Crystal  System  Functional  Remark  Electron affinity [eV]
tin(II) oxide  atomically thin sheet  TPSS  -  2.68
ordered VSe1.5Te0.5  atomically thin sheet  PBE  doubtful  4.95
Ge1 Sb2 Se2 Te2  atomically thin sheet, +2.4% in-plane biaxial strain  HSEsol  doubtful  4.24
NiO8Cl2  sheet  PBEsol  -  6.37
Sb2 Sn1 Te4  atomically thin sheet  r²SCAN  -  4.21
Bi1 Sb1 Se3  atomically thin sheet, +1.2% in-plane biaxial strain  HSE03  doubtful  5.04
GST-124  atomically thin sheet  rSCAN  doubtful  4.24
MoTe2  sheet, -0.5% biaxial strain in its plane  PBE  -  3.72
In2 S1 Sb2 Te5  atomically thin sheet, keeping the Bi2Sb2STe5 lattice  HSE06@PBE  doubtful  4.82
S1 Se1 Sn1  atomically thin sheet  r²SCAN  doubtful  5.31
germanium(II) sulfide  atomically thin sheet  rSCAN  doubtful: it relaxed to a cell whose proportions differ from the given one's by over 8%  3.40
copper tungsten sulfide  atomically thin sheet  WC  -  4.08
ordered Ga2Se0.5S2.5  atomically thin sheet  PBE  -  3.76
ordered In0.75Ga0.25Se  atomically thin sheet, uniaxially strained in-plane by +1.2%, normal to a shortest lattice vector  PBE  doubtful  4.58
Sb2 Se1 Te2  atomically thin sheet  PBEsol+SOC  doubtful  4.83
ordered In0.5Ga0.5Te  atomically thin sheet  PBE+D3  -  3.95
Bi3SbTe6  sheet, -2.4% uniaxial strain along a shortest lattice vector  PBE  -  4.35
Bi4 Ge1 Se8 Sn1  atomically thin sheet, -1.2% in-plane biaxial strain  SCAN  doubtful  5.59
SnZrF6  sheet, +0.5% biaxial strain in its plane  PBE  -  2.06
tungsten(IV) telluride  atomically thin sheet, +1% in-plane biaxial strain  PBE  -  3.76
Bi2 Pb1 Te4  atomically thin sheet  r²SCAN  -  4.23
Pt1 S6 Ti1 Zr1  atomically thin sheet, +0.75% in-plane biaxial strain  r²SCAN  -  5.29
Ga3Te2Se  sheet, +1.5% biaxial strain in its plane  PBE0@PBE  doubtful  3.39
ordered WSe1.5Te0.5  atomically thin sheet, uniaxially strained in-plane by +3%, normal to a shortest lattice vector  r²SCAN  doubtful  3.92